Computed values

Ta3V2N5 (tantalum vanadium nitride) [P-6m2, hexagonal] by SevenNet-0 (machine-learned potential) → lowest optical phonon at the zone centre (negative if imaginary) 42.61 cm⁻¹
B3PAsSb [P3m1, trigonal] by PBEsol → lowest optical phonon at the zone centre (negative if imaginary) 101.3 cm⁻¹, mean electronic relative permittivity 10.36, mean linear thermal expansion coefficient at 300 K 3.981 10⁻⁶/K, thermal expansion coefficient across the c axis at 300 K 4.184 10⁻⁶/K, thermal expansion coefficient along the c axis at 300 K 3.572 10⁻⁶/K, mean Grüneisen parameter at 300 K 0.798